Calculated properties

intermetallic SrNbIr2Al in #119, neutral Nb self-interstitial, 25-site supercell, all Δμ = 0 relative to the elemental phases by DFT (PBEsol) → formation energy 1.99 eV